Calculated properties

r2SCAN meta-GGA predicts that LaHfCuAs₃ (space group P2₁/m, monoclinic) has a states at the Fermi level per eV per atom of its element (La 5d) of 0.22, a states at the Fermi level per eV per atom of its element (La 4f) of 0.079, a states at the Fermi level per eV per atom of its element (Hf 5d) of 0.24, a states at the Fermi level per eV per atom of its element (Cu 3d) of 0.27, a states at the Fermi level per eV per atom of its element (As 4s) of 0.007 and a states at the Fermi level per eV per atom of its element (As 4p) of 0.45.

r2SCAN meta-GGA gives Mn₅Rh₆Sn (space group Immm, orthorhombic) a states at the Fermi level per eV per atom of its element (Mn 3d) of 0.24, a states at the Fermi level per eV per atom of its element (Rh 4d) of 0.52, a states at the Fermi level per eV per atom of its element (Sn 5s) of 0.036 and a states at the Fermi level per eV per atom of its element (Sn 5p) of 0.18.

r2SCAN meta-GGA predicts that Pt₇ZnGe₂ (space group I4/mmm, tetragonal) has a states at the Fermi level per eV per atom of its element (Pt 5d) of 0.47, a states at the Fermi level per eV per atom of its element (Zn 3d) of 0.009, a states at the Fermi level per eV per atom of its element (Ge 4s) of 0.053 and a states at the Fermi level per eV per atom of its element (Ge 4p) of 0.24.

r2SCAN meta-GGA gives Ca₃InGa₂ (space group P4/mmm, tetragonal) a states at the Fermi level per eV per atom of its element (Ca 3d) of 0.29, a states at the Fermi level per eV per atom of its element (In 5s) of 0.045, a states at the Fermi level per eV per atom of its element (In 5p) of 0.47, a states at the Fermi level per eV per atom of its element (Ga 4s) of 0.038 and a states at the Fermi level per eV per atom of its element (Ga 4p) of 0.47.

r2SCAN meta-GGA predicts that FeRhP₆ (space group C2/m, monoclinic) has a states at the Fermi level per eV per atom of its element (Fe 3d) of 0.32, a states at the Fermi level per eV per atom of its element (Rh 4d) of 0.026 and a states at the Fermi level per eV per atom of its element (P 3p) of 0.044.

r2SCAN meta-GGA predicts that ScTiAg4Al2 (space group P4/mmm) has a states at the Fermi level per eV per atom of its element (Sc 3d) of 0.52, a states at the Fermi level per eV per atom of its element (Ti 3d) of 0.96, a states at the Fermi level per eV per atom of its element (Ag 4d) of 0.043 and a states at the Fermi level per eV per atom of its element (Al 3p) of 0.20.

r2SCAN meta-GGA gives La4RuIr (space group C2/c) a states at the Fermi level per eV per atom of its element (La 5d) of 0.83, a states at the Fermi level per eV per atom of its element (La 4f) of 0.077, a states at the Fermi level per eV per atom of its element (Ru 4d) of 0.25 and a states at the Fermi level per eV per atom of its element (Ir 5d) of 0.14.

r2SCAN meta-GGA predicts that CoGa (space group P2₁, monoclinic) has a states at the Fermi level per eV per atom of its element (Co 3d) of 0.83, a states at the Fermi level per eV per atom of its element (Ga 4s) of 0.042 and a states at the Fermi level per eV per atom of its element (Ga 4p) of 0.19.